Calculations on PtHg (P4/mmm) with PBE yield a formation energy of 0.0 eV/atom.

Calculations on Rb$_2$PbGeO$_4$ (C2) with LDA (remark: doubtful) yield a hole mass (harmonic mean over directions) of 3.191 m_e.

With LDA, we obtain for Tl4VSnF12 (P-3m1) a formation energy of -2.5 eV/atom.

Calculations on GeSi3 (P2/m) (+0.5% uniaxial strain along [100]) with PET-OMAD-S (machine-learned potential) yield an energy relative to the unstrained cell of 0.259 meV/atom and a uniaxial stress, positive in tension of 0.814 GPa.

With r2SCAN, we obtain for GePb$_3$ (P$\bar{4}$m2) a formation energy of 0.2 eV/atom.

Calculations on YPt$_2$Si$_2$ (P4/nmm) with PET-OMat-S (machine-learned potential) yield a volume of 17 Å³/atom.

Calculations on Mg$_2$PI (P3m1) (on the lattice of Mg2PBr) with SCAN yield a computed smallest direct gap of 3.555 eV.

With PBEsol, we obtain for a nanosheet of VSeTe (+0.5% biaxial strain in its plane) a net magnetic moment of 0.3 μB/atom.

With PBEsol, we obtain for CoMg$_2$ (P$\bar{3}$m1) a net magnetic moment of 0.4 μB/atom.

With PBEsol, we obtain for Mn2CoFeGe2 (P-6m2) a net magnetic moment of 0.9 μB/atom.

Calculations on Li2TaNbO6 (R3) with PBE yield a lattice constant a of 5.190 Å, a lattice constant c of 13.96 Å, a density of 5.868 g/cm³ and a mean distance to the nearest neighbour of 1.938 Å.

Calculations on In3GaSb4 (P-43m) with PBE yield a volume of 35 Å³/atom.

With PBE, we obtain for Mg$_2$AsCl (R3m) (at 2 GPa) a volume of 25 Å³/atom.

With PBEsol, we obtain for AgInBi2O7 (I-4m2) (at 2.5 GPa) a lattice constant a of 4.122 Å, a lattice constant c of 18.67 Å, a density of 7.878 g/cm³, a mean distance to the nearest neighbour of 2.148 Å and a mean distance from the In site to its 8 nearest neighbours of 2.531 Å.

With PBEsol, we obtain for YTe (P-6m2) (+0.75% biaxial strain in the (0001) plane) a density of states within about 0.2 eV of the Fermi level of 1.363 states/eV per atom and a mean Fermi velocity of 2.662 10⁵ m/s.

Calculations on MnAg (Pm$\bar{3}$m) with SevenNet-l3i5 (machine-learned potential) (remark: not the ground state) yield an elastic constant C11 of 114.8 GPa, an elastic constant C12 of 124.5 GPa and an elastic constant C44 of 62.00 GPa.

With MACE-MPA-0+D3(BJ) (machine-learned potential), we obtain for ScInGa2O6 (P-3m1) (-2% biaxial strain in the (10-10) plane) a volume of 11 Å³/atom.

With HSE06@PBE, we obtain for Pb2HfZrO6 (P4/mmm) (at 9 GPa) a computed band gap of 3.5 eV.

Calculations on NaScO$_2$ (I4$_1$/amd) (at 4.5 GPa) with HSE06 yield a computed smallest direct gap of 5.330 eV.

With PBE, we obtain for a nanosheet of ordered GeS$_{0.5}$Se$_{0.5}$ (-2% biaxial strain in its plane) (remark: doubtful) an electron affinity of 3.3 eV.

Calculations on niobium digermanide (NbGe$_2$) (I4/mmm) with PET-MAD-S 1.6 (machine-learned potential) yield a lowest optical phonon at the zone centre (negative if imaginary) of 147.3 cm⁻¹.

Calculations on Y$_3$In$_4$N$_7$ (C2/m) with mBJ (remark: doubtful) yield a hole mass (harmonic mean over directions) of 0.696 m_e.

Calculations on MnZnAl$_4$Te$_8$ (C2) with PBEsol yield a volume of 30 Å³/atom.

Calculations on MgY$_2$Se$_4$ spinel with PBE yield a formation energy of -1.7 eV/atom.

Calculations on ordered Ba$_{0.5}$Sr$_{0.5}$HfO$_3$ (P4/mmm) (+2% biaxial strain in the (001) plane) with PBE yield a lattice constant a of 4.249 Å, a lattice constant c of 8.257 Å, a density of 7.552 g/cm³, a mean distance to the nearest neighbour of 2.263 Å, a shortest distance from Ba to its first shell of neighbours of 2.995 Å and a longest distance from Ba to its first shell of neighbours of 3.004 Å.

Calculations on ordered Ga$_{0.5}$Al$_{0.5}$N (P3m1) (-1% biaxial strain in the (0001) plane) with PBE yield a strain normal to the (0001) plane of 0.476 %.

Calculations on YSc$_3$AlInN$_6$ (Pmm2) with SevenNet-l3i5 (machine-learned potential) yield a formation energy of -1.3 eV/atom.

Calculations on FePd$_2$Pt (Pmmm) (+1.6% uniaxial strain along [010]) with PBE yield a density of states within about 0.2 eV of the Fermi level of 0.924 states/eV per atom, a mean Fermi velocity of 3.341 10⁵ m/s, a spin polarisation near the Fermi level of -32.97 % and a largest spin moment on one atom of 3.082 μB.

Calculations on Ti$_2$VWMn$_4$ (R$\bar{3}$m) with PET-OMat-S (machine-learned potential) yield a formation energy of -0.3 eV/atom.

Calculations on Na$_3$PS$_2$Se$_2$ (Cc) (P1 order) with MACE-MPA-0 (machine-learned potential) (remark: doubtful: the cells may differ in a second way, such as a distortion that only some of them made, so their differences needn't come from the stated change) yield an energy relative to the Fmm2 order of -2.998 meV/atom.

Calculations on BiPb$_2$NbO$_6$ (Pmm2) with PBEsol yield a formation energy of -1.7 eV/atom.

With SevenNet-l3i5 (machine-learned potential), we obtain for Sr3Zr2SnO9 (P4/mmm) an elastic constant C44 of 70.91 GPa, a Poisson's ratio (Hill average) of 0.259, a longitudinal speed of sound in a polycrystal of 7.010 km/s, a transverse speed of sound in a polycrystal of 3.999 km/s and an elastic Debye temperature of 542.5 K.